Task: estimate the HSE06@PBE result for trigonal GaInBP₃ [P3m1].
Answer: calculated minimum direct band gap 0.899 eV

Task: estimate the BLYP result for cubic NbRh₃ [Pm3̄m].
Answer: calculated electronic band gap 0.00 eV

Q: What does PBEsol give for wurtzite BeS?
A: The calculated minimum direct band gap is 5.020 eV.

Q: What does PBEsol give for In4P3As [R3m]?
A: The cell volume per atom is 26.1 A^3/atom.